Simulation summary

r2SCAN+rVV10 run on NaInS₂ (P2/m, #10) finished: weight loss as sulfur in the first decomposition step = 19.1 %